{"formula": "cubic BiGaMg", "sg": "F-43m", "xc": "r²SCAN", "electron effective mass m* [m₀]": 0.13}